DFT results

PBE run on Mg2Zn3O5 in Cm, under uniaxial strain of +1.5% in the [100] direction finished: average electron effective mass = 0.25 m₀
LDA run on Sr2HfTiO6 in Amm2, under uniaxial strain of +2.4% in the [100] direction (remark: doubtful) finished: average electron effective mass = 1.66 m₀
r2SCAN run on PbCdS2 in P3m1 finished: average electron effective mass = 0.42 m₀
revTPSS run on Cs2TaNbO6 in Fm-3m finished: average electron effective mass = 0.40 m₀